Calculated properties

According to PET-OMat-S (machine-learned potential), BeCdSn2P4 in I-4 has a K0 of 64 GPa.
At the PET-OMat-S (machine-learned potential) level, AgGaTe2 in I-42d (-1.5% biaxial strain in the (110) plane) shows an E_strain of 3.019 meV per atom and a mean in-plane stress σ∥ (positive = tensile) of -0.993 GPa.